ZnMo2TiC2 [P63/mmc, No. 194] was studied in r2SCAN, where its B_0 equals 222 GPa.
BiMgSb2 [R-3m, No. 166] was studied in r²SCAN+rVV10, where its B_0 equals 53 GPa.
In2Te3Se2 [C2/m, No. 12] was studied in r²SCAN+rVV10, where its B_0 equals 21 GPa.
Within r²SCAN+rVV10, RuZrRhTmTe2 [R3m, No. 160] is found to have a B_0 of 134 GPa.
Within r²SCAN+D4, IBr [Pnma, No. 62] is found to have a B_0 of 12 GPa.
CdHg2Er [Fm-3m, No. 225] was studied in LDA, where its B_0 equals 92 GPa.
Within r2SCAN, MnMg6S8 [Fm-3m, No. 225] is found to have a B_0 of 71 GPa.
Zr2BiTlSe6 [R-3, No. 148] was studied in r2SCAN, where its B_0 equals 24 GPa.